First-principles data

Crystal	Symmetry	Case	Functional	Remark	A_iso(²⁹Si) [MHz]	b(²⁹Si) (A∥ = a + 2b) [MHz]
Si	-	Sb-Au pair (Sb(Si)–Au(Si)), charge +1, spin 1/2, about Cs symmetry, nucleus: Si with 4 Si at 2.34 to 2.36 Å, 3.75 Å from the atom with the most spin	DD-PBE0 on HSE06 geometries	the ground state is unsure; the isotropic part lacks core polarization	-13.2	-3.97
4H-SiC	P63mc	B on Si's site next to C on Si's site, 4H polytype, charge 0, spin 1/2, on the quasi-cubic site of Si and the quasi-cubic site of Si, about C1 symmetry, nucleus: Si with 4 C at 1.86 to 1.92 Å, 1.92 Å from the atom with the most spin	PBEsol on HSE06 geometries	the isotropic part lacks core polarization	22.3	0.98